formula	space group	system	theory	remark	result
intermetallic AgAl7	P-1, no. 2	-	PET-OMAD-S (machine-learned potential)	-	formation energy per atom 0.0 eV atom⁻¹
Pd4Au	C2/m	-	DFT-PBEsol	doubtful: it relaxed to a cell whose proportions differ from the given one's by over 8%	atomic volume 15 Å³ per atom
Cd3PbSn2S6	Pm	-	DFT-r2SCAN	-	atomic volume 23 Å³ per atom
PN	C2/m, no. 12	-	rev-vdW-DF2	doubtful	c 8.938 angstrom
intermetallic Ca2AuCu	P4/mmm, no. 123	-	DFT-r2SCAN	-	density 6.212 g/cc; average nearest-neighbor distance ⟨d_NN⟩ 3.093 angstrom; cell length a 5.032 angstrom; c 3.597 angstrom; average distance from the Cu site to its 8 nearest neighbors 3.093 angstrom
MgCdSe2	P-4m2	-	DFT-r2SCAN	-	minimum optical phonon frequency ω_min at the Γ point (imaginary modes negative) 40.53 cm-1; ε_∞ (isotropic average) 5.204; direction-averaged n(0) 2.281
Ga3Al3TeSe2S3	P31m	+2% biaxial strain in the (0001) plane, other dimensions held	HSE06+D3(BJ)	-	minimum optical phonon frequency ω_min at the Γ point (imaginary modes negative) 68.59 cm-1
ordered Zr0.5Ti0.5Si	Pmc2_1, no. 26	-	PET-OMat-S (machine-learned potential)	-	formation energy per atom -0.8 eV atom⁻¹